DFT results

Crystal & Case & Theory & Remark & Result \\
\hline
aqueous cleavage of the Si-As bond of SiH2(OH)-AsH2 (a cluster model of arsenic-doped silicon) by OH⁻ with N(CH3)4⁺ & microsolvated by 3 additional H2O, c(preassociated etchant) = 1 mol/L, associative path & ωB97M-V/SMD//B3LYP-D4 & this method missed its lab check; the change with temperature is unreliable & Gibbs free energy barrier at 80 °C (largest rise from the reactants or any preceding minimum) 62.3 kJ mol⁻¹; log₁₀(k$_{TST}$/s⁻¹) per bond (80 °C, [preassociated etchant] = 1 M) 3.7 \\
aqueous cleavage of the Si-B bond of SiH2(OH)-BH3⁻ (a cluster model of boron-doped silicon) by F⁻ with NH4⁺ & reactants plus 3 explicit H2O, preformed etchant complex conc. 1 M, direct non-adduct route & ωB97M-V/SMD//B3LYP-D4 & this method missed its lab check; the change with temperature is unreliable & Gibbs free energy barrier at 80 °C (largest rise from the reactants or any preceding minimum) 136.0 kJ mol⁻¹; log₁₀(k$_{TST}$/s⁻¹) per bond (80 °C, [preassociated etchant] = 1 M) -7.3 \\
Si-Si bond oxidation by H$_{2}$O$_{2}$ in water (silicon cluster model SiF$_{3}$-SiH$_{2}$F) & multistep oxidation in 1 M etchant with 3 extra explicit solvent waters & ωB97M-V/SMD//B3LYP-D4 & this method missed its lab check; the change with temperature is unreliable & Gibbs free energy barrier at 80 °C (largest rise from the reactants or any preceding minimum) 50.0 kJ mol⁻¹; log10 of the Eyring rate constant per bond (s⁻¹) at 80 °C and 1 M etchant 5.5 \\
aqueous silicon–carbon bond hydrolysis facilitated by 1,2-diaminoethane in the Si(OSiH$_{3}$)(OH)$_{2}$–CH$_{3}$ cluster representing a low-κ organosilicate & microsolvated by 3 extra waters, 1 mol/L etchant, associative route & ωB97M-V/SMD//B3LYP-D4 & this method missed its lab check; the change with temperature is unreliable & Gibbs free energy barrier at 80 °C (largest rise from the reactants or any preceding minimum) 159.0 kJ mol⁻¹; log10 of the Eyring rate constant per bond (s⁻¹) at 80 °C and 1 M etchant -10.6 \\
the aqueous cleavage of the Si-Si bond of Si(OH)3-SiH(SiH3)2 (a cluster model of silicon) by F⁻ & 3 further explicit waters, etchant at 1 mol/L, associative path & ωB97M-V/SMD//B3LYP-D4 & this method missed its lab check; the change with temperature is unreliable & Gibbs free energy barrier at 80 °C (largest rise from the reactants or any preceding minimum) 49.6 kJ mol⁻¹; log10 of the Eyring rate constant per bond (s⁻¹) at 80 °C and 1 M etchant 5.5 \\
reaction in which HO$_{2}$⁻ in water oxidizes the silicon–silicon bond of the Si model cluster Si(SiH$_{3}$)F$_{2}$-SiH$_{3}$ & multistep oxidation in 1 M etchant with 6 extra explicit solvent waters & ωB97M-V/SMD//B3LYP-D4 & this method missed its lab check; the change with temperature is unreliable; another of the molecules may react from a side branch more easily & Gibbs free energy barrier at 80 °C (largest rise from the reactants or any preceding minimum) 30.1 kJ mol⁻¹; log10 of the Eyring rate constant per bond (s⁻¹) at 80 °C and 1 M etchant 8.4 \\
aqueous cleavage of the Si-O bond of Si(OH)3-OH by water (helped by acetic acid) & microsolvated by 3 extra waters, 1 mol/L etchant, associative route & ωB97M-V/SMD//B3LYP-D4 & this method missed its lab check; the change with temperature is unreliable & Gibbs free energy barrier at 80 °C (largest rise from the reactants or any preceding minimum) 83.6 kJ mol⁻¹; log10 of the Eyring rate constant per bond (s⁻¹) at 80 °C and 1 M etchant 0.5 \\
aqueous-phase In–O bond breaking by the HF$_{2}$⁻ anion in indium silicate modeled by the In(OH)$_{2}$(H$_{2}$O)-OSi(OH)$_{3}$ cluster & plus 3 explicit H2O, etchant conc. 1 M, route beginning with attachment of the incoming group to the metal & ωB97M-V/SMD//B3LYP-D4 & this method missed its lab check; the change with temperature is unreliable; the metal has fewer neighbors than in many solids, so may react far more easily than its film; the metal may hold too few waters; ωB97M-V's barriers on metals are below measured ones; forms with a further bridge, which can be much lower, were left out & Gibbs free energy barrier at 80 °C (largest rise from the reactants or any preceding minimum) 36.4 kJ mol⁻¹; log10 of the Eyring rate constant per bond (s⁻¹) at 80 °C and 1 M etchant 7.5 \\
splitting of the silicon model compound Si(SiH$_{3}$)(OH)$_{2}$-SiH$_{3}$ at the Si-Si bond by the OH⁻ anion in water & microsolvated by 6 extra waters, 1 mol/L etchant, associative route & ωB97M-V/SMD//B3LYP-D4 & this method missed its lab check; the change with temperature is unreliable & Gibbs free energy barrier at 80 °C (largest rise from the reactants or any preceding minimum) 54.1 kJ mol⁻¹; log10 of the Eyring rate constant per bond (s⁻¹) at 80 °C and 1 M etchant 4.9 \\
aqueous-phase HF attack that cleaves the Sn–O bond of the Sn-silicate model cluster SnF$_{3}$-OSi(OH)$_{3}$ & plus 3 explicit H2O, etchant conc. 1 M, route beginning with attachment of the incoming group to the metal & ωB97M-V/SMD//B3LYP-D4 & this method missed its lab check; the change with temperature is unreliable; the metal has fewer neighbors than in many solids, so may react far more easily than its film; the metal may hold too few waters; ωB97M-V's barriers on metals are below measured ones; forms with a further bridge, which can be much lower, were left out & Gibbs free energy barrier at 80 °C (largest rise from the reactants or any preceding minimum) 51.5 kJ mol⁻¹; log10 of the Eyring rate constant per bond (s⁻¹) at 80 °C and 1 M etchant 5.3 \\
aqueous cleavage of the Si-Sb bond of SiF3-SbH2 (a cluster model of antimony-doped silicon) by F⁻ & microsolvated by 3 extra waters, 1 mol/L etchant, associative route & ωB97M-V/SMD//B3LYP-D4 & this method missed its lab check; the change with temperature is unreliable; rough, as its top isn't a saddle & Gibbs free energy barrier at 80 °C (largest rise from the reactants or any preceding minimum) 44.3 kJ mol⁻¹; log10 of the Eyring rate constant per bond (s⁻¹) at 80 °C and 1 M etchant 6.3 \\
aqueous-phase F⁻ attack that cleaves the Si–N bond of the SiN_x model cluster Si(OH)$_{3}$-NHSi(NH$_{2}$)$_{3}$ & microsolvated by 3 extra waters, 1 mol/L etchant, associative route & ωB97M-V/SMD//B3LYP-D4 & this method missed its lab check; the change with temperature is unreliable; ωB97M-V's Si-N barriers are far below those from measured etch rates & Gibbs free energy barrier at 80 °C (largest rise from the reactants or any preceding minimum) 83.6 kJ mol⁻¹; log10 of the Eyring rate constant per bond (s⁻¹) at 80 °C and 1 M etchant 0.5 \\
the aqueous cleavage of the Ti-O bond of Ti(OH)F2-OTi(OH)3 (a cluster model of TiO2) by OH⁻ & 3 further explicit waters, etchant at 1 mol/L, hydrolysis & ωB97M-V/SMD//B3LYP-D4 & this method missed its lab check; the change with temperature is unreliable; the metal has fewer neighbors than in many solids, so may react far more easily than its film; the metal may hold too few waters; ωB97M-V's barriers on metals are below measured ones; forms with a further bridge, which can be much lower, were left out & Gibbs free energy barrier at 80 °C (largest rise from the reactants or any preceding minimum) 38.2 kJ mol⁻¹; log10 of the Eyring rate constant per bond (s⁻¹) at 80 °C and 1 M etchant 7.2 \\
HF$_{2}$⁻ attack on a Si(OH)$_{2}$F-OSi(OH)$_{3}$ cluster representing SiO$_{2}$ with Si–O bond rupture in aqueous medium & no explicit water beyond the model, etchant concentration 1 mol·L⁻¹, associative mechanism & ωB97M-V/SMD//B3LYP-D4 & this method missed its lab check; the change with temperature is unreliable; with so few waters the barrier may be far off & Gibbs free energy barrier at 80 °C (largest rise from the reactants or any preceding minimum) 37.6 kJ mol⁻¹; log10 of the Eyring rate constant per bond (s⁻¹) at 80 °C and 1 M etchant 7.3 \\
the aqueous cleavage of the Si-H bond of Si(SiH3)3-H (a cluster model of silicon) by F⁻ & 1 further explicit water, etchant at 1 mol/L, associative path & ωB97M-V/SMD//B3LYP-D4 & this method missed its lab check; the change with temperature is unreliable; with so few waters the barrier may be far off & Gibbs free energy barrier at 80 °C (largest rise from the reactants or any preceding minimum) 78.1 kJ mol⁻¹; log10 of the Eyring rate constant per bond (s⁻¹) at 80 °C and 1 M etchant 1.3 \\
Si–Si bond cleavage by water in the Si cluster model Si(OH)$_{3}$-SiH$_{2}$F in the aqueous phase & +3 explicit H2O, pure H2O, associative & ωB97M-V/SMD//B3LYP-D4 & this method missed its lab check; the change with temperature is unreliable & Gibbs free energy barrier at 80 °C (largest rise from the reactants or any preceding minimum) 107.6 kJ mol⁻¹; log10(k$_{Eyring}$/s⁻¹) per bond at 80 °C in pure water -3.0; Gibbs free energy barrier at 160 °C (largest rise from the reactants or any preceding minimum) 123.2 kJ mol⁻¹; log10(k$_{Eyring}$/s⁻¹) per bond at 160 °C in pure water -1.9 \\
reaction of water with Si(SiH$_{3}$)$_{3}$-Cl (a cluster model for silicon previously etched with a halogen) that breaks the Si-Cl bond in aqueous solution & +2 explicit H2O, pure H2O, associative & ωB97M-V/SMD//B3LYP-D4 & this method missed its lab check; the change with temperature is unreliable & Gibbs free energy barrier at 80 °C (largest rise from the reactants or any preceding minimum) 40.6 kJ mol⁻¹; log10(k$_{Eyring}$/s⁻¹) per bond at 80 °C in pure water 6.9; Gibbs free energy barrier at 160 °C (largest rise from the reactants or any preceding minimum) 54.9 kJ mol⁻¹; log10(k$_{Eyring}$/s⁻¹) per bond at 160 °C in pure water 6.3 \\
the aqueous cleavage of the Si-N bond of SiF3-N(CH3)2 (a cluster model of SiCN) by H3PO4 & 3 further explicit waters, etchant at 1 mol/L, associative path & ωB97M-V/SMD//B3LYP-D4 & this method missed its lab check; the change with temperature is unreliable; another path, with a much lower barrier, may be taken instead; rough, as its top isn't a saddle; ωB97M-V's Si-N barriers are far below those from measured etch rates & Gibbs free energy barrier at 80 °C (largest rise from the reactants or any preceding minimum) 66.1 kJ mol⁻¹; log10 of the Eyring rate constant per bond (s⁻¹) at 80 °C and 1 M etchant 3.1; Gibbs free energy barrier at 160 °C (largest rise from the reactants or any preceding minimum) 64.5 kJ mol⁻¹; log10 of the Eyring rate constant per bond (s⁻¹) at 160 °C and 1 M etchant 5.2 \\
aqueous Ge-Si scission with HF as the etching species (Ge(SiH$_{3}$)(OH)$_{2}$-SiH$_{3}$ cluster for SiGe) & 1 extra explicit H2O, etchant concentration 1 mol/L, direct, adduct-free & ωB97M-V/SMD//B3LYP-D4 & this method missed its lab check; the change with temperature is unreliable; ωB97M-V's barriers for Ge and SiGe are far above those from measured etch rates & Gibbs free energy barrier at 80 °C (largest rise from the reactants or any preceding minimum) 200.3 kJ mol⁻¹; log10 of the Eyring rate constant per bond (s⁻¹) at 80 °C and 1 M etchant -16.8 \\
the aqueous cleavage of the Si-H bond of SiH2(GeH3)-H (a cluster model of SiGe) by water (helped by NH3) & 3 further explicit waters, etchant at 1 mol/L, associative path & ωB97M-V/SMD//B3LYP-D4 & this method missed its lab check; the change with temperature is unreliable & Gibbs free energy barrier at 80 °C (largest rise from the reactants or any preceding minimum) 107.6 kJ mol⁻¹; log10 of the Eyring rate constant per bond (s⁻¹) at 80 °C and 1 M etchant -3.0 \\
aqueous-phase oxidation of GeH$_{2}$(OH)-TeGeH$_{3}$ (a model cluster for GeTe) with Br$_{2}$ at the Ge-Te bond & multistep oxidation in 1 M etchant with 3 extra explicit solvent waters & ωB97M-V/SMD//B3LYP-D4 & this method missed its lab check; the change with temperature is unreliable & Gibbs free energy barrier at 80 °C (largest rise from the reactants or any preceding minimum) 40.0 kJ mol⁻¹; log10 of the Eyring rate constant per bond (s⁻¹) at 80 °C and 1 M etchant 6.9 \\
Si-Si bond oxidation by H$_{2}$SO$_{5}$ in water (silicon cluster model SiHF$_{2}$-SiH$_{3}$) & multi-step oxidation pathway, 3 extra explicit waters, 1 mol L⁻¹ pre-associated etchant & ωB97M-V/SMD//B3LYP-D4 & this method missed its lab check; the change with temperature is unreliable & Gibbs free energy barrier at 80 °C (largest rise from the reactants or any preceding minimum) 80.3 kJ mol⁻¹; log₁₀(k$_{TST}$/s⁻¹) per bond (80 °C, [preassociated etchant] = 1 M) 1.0; Gibbs free energy barrier at 130 °C (largest rise from the reactants or any preceding minimum) 89.8 kJ mol⁻¹; log₁₀(k$_{TST}$/s⁻¹) per bond (130 °C, [preassociated etchant] = 1 M) 1.3 \\
the aqueous cleavage of the Sn-N bond of SnF3-NHSn(OH)3 (a cluster model of the oxidised surface of a nitride of Sn) by HF2⁻ & 3 further explicit waters, etchant at 1 mol/L, a path on which the metal first binds the new group & ωB97M-V/SMD//B3LYP-D4 & this method missed its lab check; the change with temperature is unreliable; the metal has fewer neighbors than in many solids, so may react far more easily than its film; the metal may hold too few waters; ωB97M-V's barriers on metals are below measured ones; forms with a further bridge, which can be much lower, were left out & Gibbs free energy barrier at 80 °C (largest rise from the reactants or any preceding minimum) 109.5 kJ mol⁻¹; log10 of the Eyring rate constant per bond (s⁻¹) at 80 °C and 1 M etchant -3.3 \\
the aqueous cleavage of the Si-O bond of Si(CH3)(OH)2-OSiH3 (a cluster model of a low-k organosilicate) by acid hydrolysis with H3O⁺ & 2 further explicit waters, etchant at 1 mol/L, associative path & ωB97M-V/SMD//B3LYP-D4 & this method missed its lab check; the change with temperature is unreliable; probably too high, as the hydronium must stay beside the bond & Gibbs free energy barrier at 80 °C (largest rise from the reactants or any preceding minimum) 96.7 kJ mol⁻¹; log10 of the Eyring rate constant per bond (s⁻¹) at 80 °C and 1 M etchant -1.4; Gibbs free energy barrier at 160 °C (largest rise from the reactants or any preceding minimum) 111.0 kJ mol⁻¹; log10 of the Eyring rate constant per bond (s⁻¹) at 160 °C and 1 M etchant -0.4 \\